Simulation summary

D022 TaNi3 [I4/mmm], spin-orbit: if heavy | the Boltzmann equation for a metal (on r²SCAN's electron-phonon coupling, with PBEsol's spin-orbit correction) | intrinsic (phonon-limited) resistivity ρe-ph at T = 300 K (r²SCAN plus SOC correction, if any) 9.87 μΩ-cm | ρph(300 K) along the best-conducting direction (r2SCAN, SOC-corrected where applicable) 9.05 μΩ-cm | maximum-to-minimum directional resistivity ratio from r2SCAN with any spin-orbit coupling correction 1.33 | electronic mean free path ℓ at T = 300 K from r²SCAN, with any spin–orbit coupling correction included 14.3 nm | τ_Drude (300 K, r2SCAN, SOC-corrected where applicable) 26.8 fs | r2SCAN resistivity of a square wire of width 8 nm at 300 K, including any spin-orbit correction 19.8 μΩ-cm
barium lead tungsten oxide (BaPbW2O8) [I-4, tetragonal] | r²SCAN+rVV10 | shear modulus μ 24 GPa | elastic modulus 66 GPa
manganese iron telluride (Mn4FeTe5) [R-3m, rhombohedral] | DFT-r2SCAN | crystal density 6.28 g/cm3 | formation energy with respect to competing phases 100 meV/atom | E_coh 3.31 eV/atom
Sr2Al intermetallic [C2/m, monoclinic] | DFT-r2SCAN | calculated energy gap 0.00 eV